DFT results

With r2SCAN, we obtain for As on Ga's site with added H near the interface of Al2O3 on As-terminated In0.5Ga0.5As(001) (at a depth of 2.3 Å in In0.5Ga0.5As, measured from interface 1 between its upper As-terminated (001) face and Al2O3) (remark: one site in one model; not checked against measurements) a ΔE(passivation) with H2 molecules as the source or sink of atoms, for ε_F at midgap in In0.5Ga0.5As (negative values exothermic) of -0.12 eV.
Calculations on Sn on Ga's site with added H near the interface of amorphous HfO2 on amorphous InGaZnO4 (2.4 Å into the amorphous InGaZnO4 from interface 2) with HISS (remark: one site in one model; not checked against measurements) yield a passivation reaction energy at the midgap Fermi level of amorphous InGaZnO4, chemical potential set by H2 molecules (negative if exothermic) of -1.88 eV.